Simulation summary

Q: What does r2SCAN+rVV10 give for the band of the twist of CH2 bonded to two C (mixed with the rock of CH3 bonded to C; one mode per cell) at the reacting site after the step Si-H* + Ru(EtCp)(dmpd) → Si-Ru(EtCp)* + Hdmpd (dmpd = 2,4-dimethylpentadienyl) on Si(100)-(2×1), with one H on each dimer atom (1.2 nm² cell) (remark: the product may have lower forms)?
A: The fraction of the band's vibrational character from the assigned motion is 59 %.

Task: estimate the r2SCAN+rVV10 result for the band of the rock of CH3 bonded to N (mixed with the antisymmetric deformation of CH3 bonded to N; the highest in wavenumber of 3 such; one mode per cell) at the reacting site before the step O-H* + (O)2Hf(C5H5)(NMe2)* → (O)3Hf(C5H5)* + HNMe2 (earlier: HfCp(NMe2)3 binds at O-H and loses NMe2 as HNMe2, then the grafted group loses NMe2 as HNMe2 to another O-H) on OH-terminated amorphous SiO<sub>2</sub> (4.1 OH nm⁻²) (supercell cross-section 1.5 nm²) (remark: one small patch, and a learned potential made the glass).
Answer: fraction of the band's vibrational character from the assigned motion 65 %

Task: estimate the r2SCAN+rVV10 result for the band of the wag of NH2 bonded to Hf and Si (the lower in wavenumber of 2 such; one mode per cell) at the reacting site before the step N-HfCl2(NH2)* + NH3 → N-HfCl(NH2)2* + HCl (earlier: HfCl4 binds at N-H and loses Cl as HCl, then NH3 replaces the grafted group's Cl with NH2, releasing HCl) on β-Si<sub>3</sub>N<sub>4</sub>(0001) with 6.0 NH<sub>2</sub>/nm² and 6.0 NH/nm² (supercell cross-section 1.5 nm²).
Answer: fraction of the band's vibrational character from the assigned motion 78 %

Q: What does r2SCAN+rVV10 give for the band of the scissor of SiH2 bonded to two O (mixed with the bend of OH bonded to Ga and In; one mode per cell) at the reacting site after the step O-SiH2(NEt2)* + H2O → O-SiH2(OH)* + HNEt2 (earlier: SiH2(NEt2)2 binds at O-H and loses NEt2 as HNEt2) on amorphous InGaZnO4 with 6.9 OH per nm² (1.2 nm² cell) (remark: one small patch, and a learned potential made the glass; the product may have lower forms)?
A: The fraction of the band's vibrational character from the assigned motion is 72 %.